DFT results

Within MACE-MPA-0 (machine-learned potential), orthorhombic NbFeP (Pnma, #62) is found to have a compression modulus of 274 GPa. rhombohedral Fe5Al2 (R-3m, #166) was studied in PET-OMat-S (machine-learned potential), where its compression modulus equals 140 GPa. Within MACE-MPA-0 (machine-learned potential), cubic V4AgTe8 (F-43m, #216) is found to have a compression modulus of 43 GPa. Within DFT-PBEsol, Ti4TaNb3Ru8 (R-3m) is found to have a compression modulus of 247 GPa. orthorhombic CoPd5 (Cmmm, #65) was studied in MEAM (force field), where its compression modulus equals 233 GPa. Ca6NiRhCu2 (Pm) was studied in PET-OMat-S (machine-learned potential), where its compression modulus equals 36 GPa. cubic NaSr2O6At (Fm-3m, #225) was studied in PET-MAD-S 1.6+D3(BJ) (machine-learned potential), where its compression modulus equals 93 GPa. Within DFT-PBEsol, rhombohedral Ag3Cu (R-3m, #166) is found to have a compression modulus of 127 GPa. rhombohedral Ba2AuN (R-3m, #166) was studied in MACE-MPA-0+D3(BJ) (machine-learned potential), where its compression modulus equals 41 GPa. trigonal SrMgPt2Si2 (P-3m1, #164) was studied in DFT-PBEsol, where its compression modulus equals 98 GPa. Within DFT-PBEsol, Cs2VCl4Br2 (I4/mmm) is found to have a compression modulus of 12 GPa. Within DFT-PBEsol, Ca6SnSiO2 (Fm-3m) is found to have a compression modulus of 63 GPa. Within DFT-PBEsol, Mg2Cd5HgTe8 (Cm) is found to have a compression modulus of 40 GPa. Within SevenNet-0 (machine-learned potential), monoclinic ordered BeMg0.5Zn0.5Ge2N4 (Pm, #6) is found to have a compression modulus of 168 GPa. Bi2IBr5 (P1) was studied in PET-OMAD-S+D3(BJ) (machine-learned potential), where its compression modulus equals 14 GPa. CsBaIrH6 (F-43m) was studied in MACE-MPA-0 (machine-learned potential), where its compression modulus equals 39 GPa. Within PET-OMat-S (machine-learned potential), Co2Cu5 (Immm) is found to have a compression modulus of 156 GPa. Within PET-OMat-S+D3(BJ) (machine-learned potential), orthorhombic ordered In0.2Ga0.8P0.8Sb0.2 (Imm2, #44) is found to have a compression modulus of 68 GPa. rhombohedral Ca4Ag2Ga (R-3m, #166) was studied in DFT-PBEsol, where its compression modulus equals 34 GPa. cubic TaW2Mo (F-43m, #216) was studied in DFT-PBEsol, where its compression modulus equals 285 GPa. monoclinic ordered AlP0.2Sb0.4As0.4 (Cm, #8) was studied in DFT-PBEsol, where its compression modulus equals 66 GPa. tetragonal Ti5Co3Al2 (P4/mmm, #123) was studied in PET-OMat-S (machine-learned potential), where its compression modulus equals 131 GPa. trigonal Ba3ScTi2O9 (P-3m1, #164) was studied in DFT-PBEsol, where its compression modulus equals 155 GPa. Within DFT-PBEsol, trigonal RbLiSnF6 (P312, #149) is found to have a compression modulus of 25 GPa.